We ran DFT (LDA) on ScZn2NiB (P4/mmm) and found that its calculated band-gap energy is 0.00 eV. We ran BEEF-vdW on HfZrCo2As2 (P-4m2) and found that its hole effective mass (harmonic mean over directions) is 1.255 mₑ, its Voigt–Reuss–Hill shear modulus is 80.62 GPa, its VRH-averaged elastic modulus E is 205.1 GPa, its stiffness matrix element C11 is 256.3 GPa and its stiffness matrix element C12 is 100.0 GPa. We ran DFT (r2SCAN) on Nb2Ti3Ir (R-3m) (on the lattice of Zr2Ti3Ir) (remark: without LO-TO splitting) and found that its ω_max(Γ) is 367 cm^-1. We ran DFT (r2SCAN) on TiCuB (Cmcm) ((001) biaxial strain, ε = -2.25%) and found that its unit-cell parameter a is 3.179 angstrom, its length of lattice vector b is 12.94 angstrom, its lattice constant c is 3.048 angstrom, its mass density is 6.474 g/cc, its nearest-neighbor distance averaged over all atoms is 2.090 angstrom and its shortest center-to-vertex distance in the B coordination polyhedron is 1.766 angstrom. When BaSnN2 (I-42d) is calculated with PET-OMAD-S (machine-learned potential), the atomic volume is 18.3 Å³ per atom. When Ag2GeO3 (P2_12_12_1) is calculated with optPBE-vdW, the atomic volume is 15.0 Å³ per atom. We ran DFT (PBEsol) on Na2InGaS4 (I-4) (remark: without LO-TO splitting) and found that its ω_max(Γ) is 352 cm^-1. We ran DFT (PBEsol) on Ta2TiGeSi5 (C2) (remark: without LO-TO splitting) and found that its ω_max(Γ) is 401 cm^-1.